{"compound": "Ru (0001), bare", "system": "HfCl4 adsorbed on a full inhibitor layer of benzenethiol (bound by PhSH → C6H5* + S* + ½ H2; 1.9 per nm²), less one molecule per cell,, simulation cell cross-section 1.57 nm²", "method": "transition-state theory on rev-vdW-DF2//r2SCAN+rVV10", "remark": "not checked against measurements; with estimated vibrations", "Arrhenius Ea for molecular desorption at 250 °C [eV]": 2.30, "log10 of the rate constant for non-dissociative desorption in s⁻¹ at 150 °C": -9.8, "log10 of the rate constant for non-dissociative desorption in s⁻¹ at 250 °C": -4.5, "log10 of the rate constant for non-dissociative desorption in s⁻¹ at 350 °C": -1.0}
{"compound": "bare Cu(111)", "system": "HfCl4 adsorbed on a full inhibitor layer of diethyl sulfide (bound by Et2S → C4H9S* + ½ H2; 2.7 per nm²), less one molecule per cell,, 1.48 nm² cell", "method": "transition-state theory on optB88-vdW//r2SCAN+rVV10", "remark": "not checked against measurements; with estimated vibrations", "Arrhenius Ea for molecular desorption at 250 °C [eV]": 1.17, "log10 of the rate constant for non-dissociative desorption in s⁻¹ at 150 °C": 2.9, "log10 of the rate constant for non-dissociative desorption in s⁻¹ at 250 °C": 5.6, "log10 of the rate constant for non-dissociative desorption in s⁻¹ at 350 °C": 7.4}
{"compound": "amorphous Si3N4 with surface densities of 4.3 NH2 and 4.3 NH per nm²", "system": "Mo(CO)6 adsorbed on a full inhibitor layer of acetylacetone (enol) (bound by Hacac + NH2* → C5H7O2* + NH3; 3.4 per nm²), less one molecule per cell,, simulation cell cross-section 1.16 nm²", "method": "transition-state theory on rev-vdW-DF2//r2SCAN+rVV10", "remark": "not checked against measurements; one patch of a glass that a learned potential made; the slab has a lower form; with estimated vibrations", "Arrhenius Ea for molecular desorption at 250 °C [eV]": 0.43, "log10 of the rate constant for non-dissociative desorption in s⁻¹ at 150 °C": 11.2, "log10 of the rate constant for non-dissociative desorption in s⁻¹ at 250 °C": 12.3, "log10 of the rate constant for non-dissociative desorption in s⁻¹ at 350 °C": 12.9}
{"compound": "bare Mo(110)", "system": "Mo(C6H6)2 adsorbed on a full inhibitor layer of (dimethylamino)trimethylsilane (bound by SiMe3(NMe2) → SiC5H14N* + ½ H2; 2.0 per nm²), 1.54 nm² cell", "method": "transition-state theory on optB88-vdW//r2SCAN+rVV10", "remark": "not checked against measurements; a structure isn't fully relaxed; with estimated vibrations", "Arrhenius Ea for molecular desorption at 250 °C [eV]": 0.65, "log10 of the rate constant for non-dissociative desorption in s⁻¹ at 150 °C": 8.6, "log10 of the rate constant for non-dissociative desorption in s⁻¹ at 250 °C": 10.1, "log10 of the rate constant for non-dissociative desorption in s⁻¹ at 350 °C": 11.1}
{"compound": "amorphous SiO2 surface bearing 4.1 OH groups per nm²", "system": "bis(cyclopentadienyl)ruthenium adsorbed, simulation cell cross-section 1.45 nm²", "method": "transition-state theory on ωB97M-V//r2SCAN+rVV10", "remark": "not checked against measurements; one patch of a glass that a learned potential made; the slab has a lower form", "Arrhenius Ea for molecular desorption at 250 °C [eV]": 0.93, "log10 of the rate constant for non-dissociative desorption in s⁻¹ at 150 °C": 5.5, "log10 of the rate constant for non-dissociative desorption in s⁻¹ at 250 °C": 7.7, "log10 of the rate constant for non-dissociative desorption in s⁻¹ at 350 °C": 9.1, "log10 of the rate constant for non-dissociative desorption in s⁻¹ at 450 °C": 10.1}
{"compound": "amorphous Al2O3 surface bearing 7.2 OH groups per nm²", "system": "butyltrihydroxysilane adsorbed, simulation cell cross-section 1.11 nm²", "method": "transition-state theory on ωB97M-V//r2SCAN+rVV10", "remark": "not checked against measurements; one patch of a glass that a learned potential made; the slab has a lower form", "Arrhenius Ea for molecular desorption at 250 °C [eV]": 1.93, "log10 of the rate constant for non-dissociative desorption in s⁻¹ at 150 °C": -1.8, "log10 of the rate constant for non-dissociative desorption in s⁻¹ at 250 °C": 2.6, "log10 of the rate constant for non-dissociative desorption in s⁻¹ at 350 °C": 5.6, "log10 of the rate constant for non-dissociative desorption in s⁻¹ at 450 °C": 7.7}
{"compound": "W (110), bare", "system": "Mo(CO)6 adsorbed on a full inhibitor layer of N,N-dimethylaniline (bound by PhNMe2 → C8H10N* + ½ H2; 2.0 per nm²), less one molecule per cell,, simulation cell cross-section 1.48 nm²", "method": "transition-state theory on optB88-vdW//r2SCAN+rVV10", "remark": "not checked against measurements; the adsorbed molecule has taken so much charge that it has all but reacted; with estimated vibrations", "Arrhenius Ea for molecular desorption at 250 °C [eV]": 4.54, "log10 of the rate constant for non-dissociative desorption in s⁻¹ at 150 °C": -34.5, "log10 of the rate constant for non-dissociative desorption in s⁻¹ at 250 °C": -24.2, "log10 of the rate constant for non-dissociative desorption in s⁻¹ at 350 °C": -17.2}
{"compound": "bare C54-TiSi2(001) slab", "system": "MoCl5 adsorbed on a full inhibitor layer of trimethoxy(propyl)silane (bound by Si(nPr)(OMe)3 → SiC5H13O2* + CH3O*; 1.3 per nm²), simulation cell cross-section 1.57 nm²", "method": "transition-state theory on optB88-vdW//r2SCAN+rVV10", "remark": "not checked against measurements; the inhibitors move aside, over an unknown barrier; the slab has a lower form; with estimated vibrations", "Arrhenius Ea for molecular desorption at 400 °C [eV]": 4.96, "log10 of the rate constant for non-dissociative desorption in s⁻¹ at 250 °C": -28.4, "log10 of the rate constant for non-dissociative desorption in s⁻¹ at 400 °C": -17.7, "log10 of the rate constant for non-dissociative desorption in s⁻¹ at 550 °C": -11.0}
{"compound": "hexagonal-phase La2O3(0001) hydroxylated to 10.0 OH groups/nm²", "system": "HfCl4 adsorbed, simulation cell cross-section 1.20 nm²", "method": "transition-state theory on optB88-vdW//r2SCAN+rVV10", "remark": "not checked against measurements; includes a rearrangement of the surface; the slab has a lower form; the surface has many forms, and lower ones may exist", "Arrhenius Ea for molecular desorption at 250 °C [eV]": 3.53, "log10 of the rate constant for non-dissociative desorption in s⁻¹ at 150 °C": -23.1, "log10 of the rate constant for non-dissociative desorption in s⁻¹ at 250 °C": -15.0, "log10 of the rate constant for non-dissociative desorption in s⁻¹ at 350 °C": -9.6, "log10 of the rate constant for non-dissociative desorption in s⁻¹ at 450 °C": -5.6}
{"compound": "amorphous HfO2 surface bearing 6.7 OH groups per nm²", "system": "H2O adsorbed on a full inhibitor layer of methoxytrimethylsilane (bound by SiMe3(OMe) + H* → SiC3H9* + CH4O; 2.5 per nm²), simulation cell cross-section 1.19 nm²", "method": "transition-state theory on rev-vdW-DF2//r2SCAN+rVV10", "remark": "r2SCAN+rVV10 missed its lab check on layers' densities and losses; one patch of a glass that a learned potential made", "Arrhenius Ea for molecular desorption at 250 °C [eV]": 0.75, "log10 of the rate constant for non-dissociative desorption in s⁻¹ at 150 °C": 7.6, "log10 of the rate constant for non-dissociative desorption in s⁻¹ at 250 °C": 9.3, "log10 of the rate constant for non-dissociative desorption in s⁻¹ at 350 °C": 10.5, "log10 of the rate constant for non-dissociative desorption in s⁻¹ at 450 °C": 11.3}
{"compound": "bare TiN(100)", "system": "MoCl5 adsorbed on a full inhibitor layer of aniline (bound by aniline → C6H6N* + ½ H2; 4.5 per nm²), less one molecule per cell,, 1.78 nm² cell", "method": "transition-state theory on r2SCAN+rVV10", "remark": "not checked against measurements; the adsorbed precursor is ionized, so this holds only at about one per cell; with estimated vibrations", "Arrhenius Ea for molecular desorption at 400 °C [eV]": 1.50, "log10 of the pre-exponential for desorption of the adsorbed molecule without reaction, in s⁻¹, at 400 °C": 16.8, "log10 of the rate constant for non-dissociative desorption in s⁻¹ at 250 °C": 2.4, "log10 of the rate constant for non-dissociative desorption in s⁻¹ at 400 °C": 5.6, "log10 of the rate constant for non-dissociative desorption in s⁻¹ at 550 °C": 7.6}
{"compound": "hydroxylated m-ZrO2(-111) with 4.5 × 10¹⁴ bridging OH/cm²", "system": "dimethylbis(methylcyclopentadienyl)hafnium adsorbed, simulation cell cross-section 1.33 nm²", "method": "transition-state theory on r2SCAN+rVV10", "remark": "not checked against measurements", "Arrhenius Ea for molecular desorption at 250 °C [eV]": 1.01, "log10 of the pre-exponential for desorption of the adsorbed molecule without reaction, in s⁻¹, at 250 °C": 17.9, "log10 of the rate constant for non-dissociative desorption in s⁻¹ at 150 °C": 5.8, "log10 of the rate constant for non-dissociative desorption in s⁻¹ at 250 °C": 8.1, "log10 of the rate constant for non-dissociative desorption in s⁻¹ at 350 °C": 9.7, "log10 of the rate constant for non-dissociative desorption in s⁻¹ at 450 °C": 10.8}
{"compound": "OH-covered wurtzite CoO(0001) (5.7 bridging OH/nm²) as a model for the native oxide on Co", "system": "acetic acid adsorbed, simulation cell cross-section 1.40 nm²", "method": "transition-state theory on optB88-vdW//r2SCAN+rVV10", "remark": "not checked against measurements; this method nearly closes the oxide's gap", "Arrhenius Ea for molecular desorption at 250 °C [eV]": 0.71, "log10 of the rate constant for non-dissociative desorption in s⁻¹ at 150 °C": 8.9, "log10 of the rate constant for non-dissociative desorption in s⁻¹ at 250 °C": 10.5, "log10 of the rate constant for non-dissociative desorption in s⁻¹ at 350 °C": 11.6, "log10 of the rate constant for non-dissociative desorption in s⁻¹ at 450 °C": 12.3}
{"compound": "Cu2O(100) with 5.6 bridging OH/nm² (model of native copper oxide)", "system": "WCl5 adsorbed, simulation cell cross-section 1.43 nm²", "method": "transition-state theory on r2SCAN+rVV10", "remark": "not checked against measurements; a lower, reacted state exists; an electron probably moves on adsorption; includes a rearrangement of the surface", "Arrhenius Ea for molecular desorption at 250 °C [eV]": 2.23, "log10 of the pre-exponential for desorption of the adsorbed molecule without reaction, in s⁻¹, at 250 °C": 17.6, "log10 of the rate constant for non-dissociative desorption in s⁻¹ at 150 °C": -9.0, "log10 of the rate constant for non-dissociative desorption in s⁻¹ at 250 °C": -3.9, "log10 of the rate constant for non-dissociative desorption in s⁻¹ at 350 °C": -0.4, "log10 of the rate constant for non-dissociative desorption in s⁻¹ at 450 °C": 2.0}
{"compound": "amorphous TiO2 with 4.1 OH per nm²", "system": "MoCl5 adsorbed on a full inhibitor layer of bis(dimethylamino)dimethylsilane (bound by SiMe2(NMe2)2 + H* → SiC4H12N* + C2H7N; 2.0 per nm²), less one molecule per cell,, 1.46 nm² cell", "method": "transition-state theory on HSE06-D3(BJ)//r2SCAN+rVV10", "remark": "not checked against measurements; one patch of a glass that a learned potential made; with estimated vibrations", "Arrhenius Ea for molecular desorption at 400 °C [eV]": 1.64, "log10 of the rate constant for non-dissociative desorption in s⁻¹ at 250 °C": 1.9, "log10 of the rate constant for non-dissociative desorption in s⁻¹ at 400 °C": 5.5, "log10 of the rate constant for non-dissociative desorption in s⁻¹ at 550 °C": 7.7}